| formula | space group | system | theory | result |
|---|---|---|---|---|
| Fe3Pd8 | C2/m | (112) surface | r²SCAN | WF 4.65 eV |
| Ge1 Ni2 P1 | Pbcm, orthorhombic | (100) face, no spin | r²SCAN | γ_surf 1.40 J m-2 |
| Fe5Ir | P-62m | - | r²SCAN | magnetic moment per atom 2.50 Bohr magnetons per atom |
| BaLaAuS3 | Cmcm | - | r2SCAN+rVV10 | density 6.14 g/cc; E_compound − E_competing phases 28 meV per atom; cohesive energy of the solid 5.12 eV/atom |
| niobium cobalt silicide (Nb4CoSi) | P4/mcc, tetragonal | (100) face, no spin | PBEsol | WF 4.33 eV |
| orthorhombic Bi2SiO5 | Cmc21, orthorhombic | (310) face | r²SCAN | γ_surf 0.68 J m-2 |
| Ti5In4Al | P4/mmm | - | PBEsol | ρ × λ 12.5 10⁻¹⁶ Ω m²; ρλ figure of merit along the optimum axis 9.3 10⁻¹⁶ Ω m²; resistivity times electron mean free path along the axis where the product is largest 41.5 10⁻¹⁶ Ω m²; transport spin polarisation P_t (negative for minority spin) 0.00 % |
| intermetallic Fe3Ni3Pt2 | Pmmm, orthorhombic | - | r²SCAN | mean atomic volume 12.4 A^3/atom |
| intermetallic Sc12Ni5Bi | Immm, orthorhombic | - | r²SCAN | theoretical band-gap energy 0.00 eV |
| intermetallic ScMnSn2 | Pbam, orthorhombic | - | r²SCAN | magnetic moment per atom 0.83 Bohr magnetons per atom |
| BaPdS2 | Cmcm | - | r²SCAN | G 19 GPa; modulus of elasticity in tension 50 GPa |
| strontium yttrium telluride (SrY2Te4) | P2/m, monoclinic | - | r2SCAN+rVV10 | G 22 GPa; modulus of elasticity in tension 55 GPa |
| wolframite-type GaTaO4 | P2/c | - | derived from r2SCAN and from the RPA on formation and cohesion (on r2SCAN's orbitals) | shift in formation energy E_f on going from DFT to RPA 0.017 eV/atom |
| thallium iron oxide (TlFeO3) | Pnma, orthorhombic | - | r2SCAN+U | density 8.94 g/cc; E_compound − E_competing phases 30 meV per atom |
| calcium phosphide (CaP) | P-62m, hexagonal | - | HSE06 | theoretical lowest direct bandgap 1.74 eV |
| molybdenum manganese boride (Mo2MnB2) | P4/mbm, tetragonal | (301) face | r²SCAN | WF 4.39 eV |